formula & symmetry & case & theory & remark & result \\
\hline
palladium monosilicide (PdSi) & Pnma & free-standing (001) nanofilm (thickness 1.84 nm), 24 atomic layers thick, Si surface and Pd subsurface layers on each side, 0.73 Å apart before relaxation & PBEsol on rescaled r2SCAN geometries & this method missed its lab check on elements' work functions & work function 4.66 eV \\
reaction of the OH⁻ anion with SiF₃–N(CH₃)SiH₃ (model compound for SiCN) that cleaves the Si–N linkage in water & - & explicit solvation by 3 further H2O, 1 mol dm⁻³ etchant, by an associative mechanism & DLPNO-CCSD(T)/CBS//B3LYP-D4 plus ωB97M-V/SMD solvation & this method missed its lab check; in ωB97M-V/SMD it lies below a neighboring minimum, so is no barrier from that side & Gibbs energy of the third transition state relative to the separated reactants (H transfer, 25 °C) -20.2 kJ/mol; Gibbs energy of the fourth transition state relative to the separated reactants (Si-N breaks, 25 °C) -42.9 kJ/mol \\
gaseous tfac & - & name: the neutral radical of the trifluoroacetylacetonato ligand & binary-encounter-Bethe (BEB) theory on G0W0 levels//ωB97X-D3(BJ) & this method missed its lab check & peak total electron-impact ionization cross section 15.9 Å² \\
amorphous Ga2O3 & - & one Ne atom, at one cell's lowest site, centred 2.72 Å from the nearest atom of the undisturbed glass, closest contact Ne to O 2.78 Å, at rest & r2SCAN+rVV10 & a learned potential made the glass & harmonic wavenumber of the guest with the glass held still (highest mode) 140 cm-1; harmonic wavenumber of the guest with the glass held still (2nd highest mode) 120 cm-1; harmonic wavenumber of the guest with the glass held still (3rd highest mode) 70 cm-1 \\
rutile germanium oxide & - & Ge vacancy (V_Ge), net magnetization 2 μB (q = -2), 1 μB (q = -3) & DFT-HSE06 & such energies were too low in their lab check & vertical emission energy if radiative (electron capture at charge -2) 0.55 eV; vertical photoionization energy (electron release from charge -3) 3.02 eV; vertical emission energy if radiative (hole capture at charge -3) 0.75 eV; vertical photoionization energy (hole release from charge -2) 3.22 eV \\
ZrB2 & P6/mmm & AlB2-type structure, in tension along [0001], other stresses relaxed & DFT-r2SCAN & - & transverse strain (perpendicular to the load and to [2-1-10], at 15% tensile strain) -2.2 %; transverse strain (perpendicular to the load and to [2-1-10], at 17.5% tensile strain) -2.4 %; transverse strain (perpendicular to the load and to [2-1-10], at 20% tensile strain) -2.6 %; transverse strain (perpendicular to the load and to [2-1-10], at 22.5% tensile strain) -2.8 %; transverse strain (perpendicular to the load and to [2-1-10], at 25% tensile strain) -3.0 %; transverse strain (perpendicular to the load and to [2-1-10], at 27.5% tensile strain) -3.2 % \\
Ga vacancy near the GaN(11̄00)/SiO₂ interface & - & 4.3 Å into the GaN from interface 2, at a site bonded to 4 N, Fermi level at the VBM of GaN, against α-Ga & DFT-HSE06 & one site in one model; the defect moves or rebonds away from this site; not converged with the cell's size; a hybrid's energy for a metal is a doubtful reference; not checked against measurements & formation energy (charge +4) 4.84 eV; formation energy (charge +3) 4.81 eV; formation energy (charge +2) 5.95 eV \\
formation of 2 H* from surface-bound H₂ on the (211) facet of Ir with an adlayer of 2.2 acetylacetonate ligands per nm² & - & 1.82 nm² cell, acac: acetylacetonate & rev-vdW-DF2 & the saddle is mainly another motion than the bond's breaking & H-H distance in the transition state (breaking bond) 0.78 Å; magnitude of the transition state's imaginary frequency (rigid slab) 368 cm-1; net Bader charge on the adsorbate in the transition state 0.01 e; zero-point correction to the forward barrier 0.01 eV \\
the gas-phase protolysis Pt(CH3O)(CH3)2Cp + CH3OH → Pt(CH3O)2(CH3)Cp + CH4 & - & - & ωB97X-D3(BJ) & - & reaction entropy at 298 K and 1 bar -35.8 J/(mol K); zero-point contribution to the reaction enthalpy -3.9 kJ/mol \\
WCl₅* dissociation into WCl₄* and Cl* on the Si-terminated (112) surface of tetragonal WSi₂ with 18.5 preadsorbed W atoms per nm² & - & supercell area of 1.24 nm² & optB88-vdW//rev-vdW-DF2 & the same calculation in rev-vdW-DF2 missed its lab check on clean surfaces' barriers; the layer is metastable; the saddle is mainly another motion than the bond's breaking; further bonds break past the saddle & energy of the transition state relative to the gas-phase reactant -7.82 eV; energy of the transition state less that on the clean surface, both relative to the gas -5.02 eV \\
the reaction Si3H8* → SiH3SiH2SiH2* + H* on Si-terminated PtSi(011) (axes b < a < c) precovered with 4.4 PF3 per nm² & - & 1.58 nm² cell & harmonic transition-state theory on optB88-vdW//rev-vdW-DF2 & the same calculation in rev-vdW-DF2 missed its lab check on clean surfaces' barriers; the layer has a lower arrangement that the search missed; the search may have missed a lower arrangement of the layer; the saddle is mainly another motion than the bond's breaking & log10 of the forward rate constant in s⁻¹ (200 °C) 4.6; log10 of the forward rate constant in s⁻¹ (300 °C) 5.7; log10 of the forward rate constant in s⁻¹ (400 °C) 6.4; log10 of the reaction probability per collision from the gas (300 °C, if the layer doesn't block it) -4.7 \\
reaction Al(EtCp)I* → AlI* + (EtCp)* on Al-terminated Ni2Al3(10-11) & - & - & rev-vdW-DF2 & this method puts whole depositions too far uphill & reaction energy (each species adsorbed separately) -0.58 eV \\
near-interface V_As in a pseudomorphic In₀.₅Ga₀.₅As/InP(001) heterostructure & - & 6.6 Å into In₀.₅Ga₀.₅As from interface no. 1, site having 2 Ga and 2 In atoms as bonding partners & DFT-HSE06 & one site in one model; a metastable level; this method missed its lab check & vertical level above valence band of In0.5Ga0.5As (charge +3 to +2) 0.53 eV; relaxation energy after the vertical transition (charge +3 to +2) 0.50 eV; mass-weighted displacement ΔQ between the charge states (+3/+2) 9.9 amu^½ Å \\
clean amorphous HfO₂ after replacing O with 2 Cl at 2.5 nm⁻² & - & recoil ejection of HfCl from the surface, kick away from the surface along its normal, on HfCl as a whole incl. bridging ligands, 3 Hf-O, 3 Hf-Cl and 1 Cl-Hf anchoring bonds, Hf 3.63 Å below the topmost atom, 1.19 nm² cell, 0 K & r2SCAN+rVV10 on r2SCAN geometries & not checked against measurements; a learned potential made the glass & frozen-atom removal energy (to take neutral HfCl far away with every atom frozen) 19.80 eV \\
Mg-doped zinc-blende ZnS (41.7% of cations replaced) & - & unstressed, disorder represented by a single Zn₂₈Mg₂₀S₄₈ quasirandom cell & DFT (LDA) & not checked against measurements & lattice constant a 5.420 Å \\
zirconium trialuminide (ZrAl₃) & I4/mmm & decohesion between adjacent (100) planes, Strukturbericht D0₂₃, split between atomic layers 2.00 Å apart, each fracture surface with an outer layer of Zr and Al & RPBE on rescaled r2SCAN geometries & not checked against measurements & relaxed work of separation (both faces together, in the 1×1 cell) 3.08 J/m²; rigid work of separation (both faces together, unrelaxed) 3.14 J/m²; peak traction (in rigid separation, estimated at r2SCAN's peak opening) 22.3 GPa \\